Calculated properties

1. monoclinic ZrO$_{2}$($\bar{1}$11) hydroxylated to 4.5 bridged OH groups/nm², surface O atom (bonded to 2 Zr, and to Hf of the adsorbate; 0.4 Å below the adsorbate-free surface's top heavy atom) beside the adsorbed product of the step O-H* + O-Hf(NEtMe)3* → (O)2Hf(NEtMe)2* + HNEtMe (earlier: Hf(NEtMe)4 binds at O-H and loses NEtMe as HNEtMe), surface coverage 0.75 nm⁻²: r2SCAN ΔSCF on r2SCAN+rVV10 geometries (remark: its lab check passed, but had no case like this; the product may have lower forms) BE(O 1s) relative to E$_{vac}$ of the surface prior to adsorption (single-line experimental calibration) 534.21 eV, E$_{B}$(O 1s) − E$_{B}$(substrate O 1s) -0.45 eV, initial-state contribution to the substrate-referenced oxygen 1s binding-energy shift -0.52 eV, screening component of the substrate-referenced oxygen 1s binding-energy shift 0.07 eV
2. hydroxyl-terminated α-Al$_{2}$O$_{3}$(0001) at a bridging OH coverage of 15.3 nm⁻², surface O atom (bonded to 2 Al, and to Al of the adsorbate; accepting an H bond from O; level with the adsorbate-free surface's top heavy atom) beside the adsorbed product of the step O-AlMe2* + H2O2 → O-AlMe(OMe)* + H2O (earlier: AlMe3 monomer binds at O-H and loses Me as CH4), surface coverage 0.73 nm⁻²: PBEsol ΔSCF on r2SCAN+rVV10 geometries (remark: its lab check passed, but had no case like this; the product may have lower forms) BE(O 1s) relative to E$_{vac}$ of the surface prior to adsorption (single-line experimental calibration) 534.21 eV, E$_{B}$(O 1s) − E$_{B}$(substrate O 1s) -0.13 eV
3. hydroxyl-covered anatase TiO$_{2}$(001) with a terminal OH density of 4.7 × 10¹⁴ cm⁻², surface O atom (bonded to Ti, and to Ti of the adsorbate; accepting an H bond from O; 0.1 Å below the adsorbate-free surface's top heavy atom; one of 2 alike) beside the adsorbed product of the step O-H* + O-Ti(NEtMe)3* → (O)2Ti(NEtMe)2* + HNEtMe (earlier: Ti(NEtMe)4 binds at O-H and loses NEtMe as HNEtMe), surface coverage 0.78 nm⁻²: r2SCAN ΔSCF on r2SCAN+rVV10 geometries (remark: its lab check passed, but had no case like this; the real surface's full reconstruction is left out; the product may have lower forms) BE(O 1s) relative to E$_{vac}$ of the surface prior to adsorption (single-line experimental calibration) 535.77 eV, E$_{B}$(O 1s) − E$_{B}$(substrate O 1s) 0.12 eV, initial-state contribution to the substrate-referenced oxygen 1s binding-energy shift -0.17 eV, screening component of the substrate-referenced oxygen 1s binding-energy shift 0.29 eV
4. hydroxylated ($\bar{1}$11) surface of monoclinic HfO$_{2}$ with 2.3 terminal and 2.3 bridging OH groups per nm², O atom (in C4H13N2OZr; bonded to H and Zr) of the adsorbed product of the step O-Zr(NMe2)3* + H2O → O-Zr(NMe2)2(OH)* + HNMe2 (earlier: Zr(NMe2)4 binds at O-H and loses NMe2 as HNMe2), surface coverage 0.76 nm⁻²: r2SCAN ΔSCF on r2SCAN+rVV10 geometries (remark: its lab check passed, but had no case like this; the product may have lower forms) BE(O 1s) relative to E$_{vac}$ of the surface prior to adsorption (single-line experimental calibration) 536.63 eV, E$_{B}$(O 1s) − E$_{B}$(substrate O 1s) 1.43 eV, initial-state contribution to the substrate-referenced oxygen 1s binding-energy shift 0.17 eV, screening component of the substrate-referenced oxygen 1s binding-energy shift 1.26 eV
5. hydroxylated α-cristobalite SiO$_{2}$(101) (single silanols, 4.9 OH/nm²), surface O atom (bonded to Si, and to Hf of the adsorbate; 0.3 Å below the adsorbate-free surface's top heavy atom) beside the adsorbed product of the step O-Hf(NEtMe)3* + AcOH → O-Hf(NEtMe)2(OAc)* + HNEtMe (earlier: Hf(NEtMe)4 binds at O-H and loses NEtMe as HNEtMe), surface coverage 0.61 nm⁻²: HSE06 ΔSCF on r2SCAN+rVV10 geometries (remark: its lab check passed, but had no case like this; the product may have lower forms) BE(O 1s) relative to E$_{vac}$ of the surface prior to adsorption (single-line experimental calibration) 536.28 eV, E$_{B}$(O 1s) − E$_{B}$(substrate O 1s) -1.67 eV
6. clean h-La$_{2}$O$_{3}$(0001) surface, surface O atom (bonded to 3 La, and to Hf of the adsorbate; 0.4 Å above the adsorbate-free surface's top heavy atom) beside intact adsorbed HfCl4, surface coverage 0.83 nm⁻²: r2SCAN ΔSCF on r2SCAN+rVV10 geometries (remark: its lab check passed, but had no case like this; a little less sure, as it converged slowly) BE(O 1s) relative to E$_{vac}$ of the surface prior to adsorption (single-line experimental calibration) 535.11 eV
7. bare wurtzite ZnO(10$\bar{1}$0) surface, surface O atom (bonded to 3 Zn, and to Zn of the adsorbate; level with the adsorbate-free surface's top heavy atom) beside the adsorbed product of the step ZnEt2 → ZnEt* + Et*, surface coverage 0.75 nm⁻²: PBEsol ΔSCF on r2SCAN+rVV10 geometries (remark: its lab check passed, but had no case like this; the product may have lower forms) BE(O 1s) relative to E$_{vac}$ of the surface prior to adsorption (single-line experimental calibration) 535.61 eV, E$_{B}$(O 1s) − E$_{B}$(substrate O 1s) -0.01 eV